Simulation summary

At the RPBE on r2SCAN geometries level, vacancy-assisted K migration in AlIr (Pm-3m) (substituting for Ir, as a complex with a vacant Ir site) (remark: not checked against measurements) shows a vacancy–solute binding energy, positive for attraction of 0.09 eV.

According to HISS, substitutional Ti on the Al site (Ti_Al) in B3 aluminium arsenide (total magnetization (μB): 1 for q = 0, 2 for q = -1) (remark: such values missed their lab check) has a FWHM at 0 K of the luminescence from electron capture by a centre of charge 0 of 0.16 eV and a PL FWHM (0 K, hole capture, initial charge -1) of 0.17 eV.